{"formula": "low-density non-crystalline InGaZnO4 (mass density 5.24 g/cm³)", "case": "O atom (bonded to 3 In and 1 Zn; 2.75 Å from the defect) at an O vacancy holding two H (charge +2; as one H on metal and a hydroxyl; the missing O was bonded to 2 In and 2 Zn; nearest metals Zn at 1.9 Å, Zn at 2.0 Å, In at 2.3 Å, In at 2.7 Å and Ga at 3.5 Å)", "xc": "r2SCAN", "remark": "such values missed their lab check; a learned potential made the glass", "C_Q(¹⁷O) [MHz]": 3.30, "η (EFG)": 0.33}